DFT results

* TaLa2N3O (Immm, #71), neutral native Ta interstitial (Ta_i), 35-atom cell, from the pure elements: revTPSS (remark: doubtful: it includes the strain energy of another functional's geometry) formation energy 3.8 eV
* HfIr3B4 (P63/m), neutral Ir-on-Hf antisite, 32-atom cell, from the pure elements: MS1 (remark: doubtful: it includes the strain energy of another functional's geometry) formation energy 4.6 eV
* Cu4CoZr (F-43m, #216), neutral Zr-on-Co antisite defect (Zr_Co), 24-atom cell, from the pure elements: GGA-PBEsol formation energy 0.2 eV
* Sn2Au9Ba3 (C2/m, #12), neutral Sn vacancy (V_Sn), 28-atom cell, from the pure elements: HSE (remark: doubtful: it includes the strain energy of another functional's geometry) formation energy 1.0 eV
* ZrYBa2O6 (C2/m, #12), neutral O vacancy (V_O) (4-fold site), 30-atom cell, from the pure elements: MACE-MPA-0 (machine-learned potential) formation energy -0.5 eV
* InCu4Gd (F-43m, #216), neutral Cu-on-In antisite defect (Cu_In), 24-atom cell, from the pure elements: r²SCAN formation energy 0.9 eV
* Mg5Sr (P4/mmm, #123), neutral Sr vacancy (V_Sr), 54-atom cell, Mg-rich: BLYP (remark: doubtful: it includes the strain energy of another functional's geometry) formation energy 0.6 eV
* SnPt4 (C2/c, #15), neutral Pt vacancy (V_Pt) (11-fold site), 30-atom cell, Pt-rich: GGA-PBEsol formation energy 1.0 eV
* Mo4WNb3 (P4/mmm, #123), neutral Mo vacancy (V_Mo) (14-fold site), 32-atom cell, from the pure elements: DFT-LDA (remark: doubtful: it includes the strain energy of another functional's geometry) formation energy 4.1 eV
* MgRh2PtB (P4/mmm), neutral Rh-on-Mg antisite, 30-atom cell, from the pure elements: PET-MAD-S 1.6 (machine-learned potential) formation energy 3.0 eV
* AlCuPtTi (F-43m, #216), neutral H at an interstitial site (H_i), 32-atom cell, from the pure elements: r²SCAN+SOC (remark: doubtful: it includes the strain energy of another functional's geometry) formation energy 0.6 eV
* Al3In4P7 (R3m, #160), neutral In vacancy (V_In) (site 4 of 4), 42-atom cell, from the pure elements: SevenNet-l3i5 (machine-learned potential) formation energy 3.1 eV
* AlAg6Mg5 (C2/m, #12), neutral Mg vacancy (V_Mg) (site 1 of 3), 24-atom cell, from the pure elements: r²SCAN formation energy 1.3 eV
* GaZrSc2N (P4/mmm, #123), neutral Sc vacancy (V_Sc), 30-atom cell, from the pure elements: GGA-PBEsol formation energy 2.1 eV
* PtRhCa6 (Amm2, #38), neutral native Ca interstitial (Ca_i), 24-atom cell, from the pure elements: HSE (remark: doubtful: it includes the strain energy of another functional's geometry) formation energy 2.5 eV
* sodalite-type Al6Cd4O12S, neutral He at an interstitial site (He_i), 46-atom cell, from the pure elements: MACE-MPA-0 (machine-learned potential) formation energy 0.3 eV
* ordered Ba0.75Sr0.25Au (Im-3m, #229), neutral Ba vacancy (V_Ba), 32-atom cell, from the pure elements: GGA-PBEsol formation energy 1.8 eV
* Pt7HfCa2P3 (I-4m2, #119), neutral Ca-on-Pt antisite defect (Ca_Pt) (site 3 of 4), 26-atom cell, from the pure elements: HSE (remark: doubtful: it includes the strain energy of another functional's geometry) formation energy 2.1 eV
* In5GaAs5Sb (Cm), neutral As vacancy (site 5 of 5), 36-atom cell, from the pure elements: PET-OMAD-S+D3(BJ) (machine-learned potential) formation energy 2.3 eV
* Cd8SSeTe6 (R3m, #160), neutral native Cd interstitial (Cd_i), 48-atom cell, from the pure elements: r²SCAN formation energy 1.8 eV
* Fe4MnTi (F-43m, #216), neutral Mn vacancy (V_Mn), 24-atom cell, from the pure elements: TM (remark: doubtful: it includes the strain energy of another functional's geometry) formation energy 3.5 eV
* AlTi8C4 (I4/m, #87), neutral C vacancy (V_C), 26-atom cell, from the pure elements: PET-MAD-S 1.6 (machine-learned potential) formation energy 3.0 eV
* Cd2Hg2STe3 (P3m1), neutral Cd vacancy (next to 4 Te), 32-atom cell, from the pure elements: r²SCAN (remark: doubtful) formation energy 2.4 eV
* VTa2TiSi8 (C2, #5), neutral Si vacancy (Vac_Si) (next to 2 Si, 4 Ta and 2 V), 36-atom cell, from the pure elements: HSE (remark: doubtful: it includes the strain energy of another functional's geometry) formation energy -0.9 eV
* Pt2Ti2SSe7 (P3m1, #156), neutral Pt vacancy (V_Pt) (site 2 of 2), 36-atom cell, from the pure elements: HSE06+D3(BJ) (remark: doubtful: it includes the strain energy of another functional's geometry) formation energy 3.9 eV
* Zn8ScMg3 (P3m1, #156), neutral Zn vacancy (V_Zn) (site 3 of 4), 36-atom cell, from the pure elements: BEEF-vdW (remark: doubtful: it includes the strain energy of another functional's geometry) formation energy 0.6 eV
* AgNi3Co4 (P2/m, #10), neutral Ni vacancy (V_Ni) (next to 2 Ag, 7 Co and 3 Ni), 32-atom cell, from the pure elements: r²SCAN formation energy 1.4 eV
* In2Pd9Sb (P4/mmm, #123), neutral In-on-Pd antisite defect (In_Pd) (site 4 of 4), 24-atom cell, from the pure elements: DFT-LDA (remark: doubtful: it includes the strain energy of another functional's geometry) formation energy -0.6 eV
* SrYAl4 (F-43m), neutral Al vacancy, 24-atom cell, from the pure elements: MS1 (remark: doubtful: it includes the strain energy of another functional's geometry) formation energy 1.6 eV
* Ti5TaSb2 (P-4m2), neutral Ti vacancy (site 2 of 2), 32-atom cell, from the pure elements: GGA-PBEsol formation energy 1.6 eV
* Ir4Y2Ge3Si (P-4m2, #115), neutral Y vacancy (V_Y), 40-atom cell, from the pure elements: r²SCAN formation energy 4.6 eV
* Mg3Zn5Se4Te4 (Pm), neutral Te vacancy (site 1 of 4), 32-atom cell, from the pure elements: HSE formation energy 3.3 eV